Al<sub>5</sub>NP<sub>3</sub>As (No. 44) by PET-OMat-S (machine-learned potential) → mean atomic volume 18.7 Å³/atom
ZnSr<sub>2</sub>Ba (No. 123), (110) face, t<sub>film</sub> = 8.4 Å by DFT-HSE06 → calculated bandgap 0.00 eV
Y<sub>3</sub>Sb<sub>2</sub>S (No. 164), (10-10) face, t<sub>film</sub> = 14.4 Å by DFT-r2SCAN → surface energy σ 1.39 J m-2
ordered Li<sub>2</sub>Te<sub>0.25</sub>S<sub>0.75</sub> (No. 221) by PET-OMat-S (machine-learned potential) → G<sub>VRH</sub> 26.17 GPa, modulus of elasticity (Hill average) 62.18 GPa, highest zone-center phonon frequency of the computed cell 491.2 cm^-1, enthalpy of mixing ΔH<sub>mix</sub> from the Fm-3m end members Li<sub>2</sub>S and Li<sub>2</sub>Te 36.06 meV atom⁻¹, Hill-averaged Poisson ratio 0.188, speed of sound (longitudinal, polycrystalline) 5.513 km/s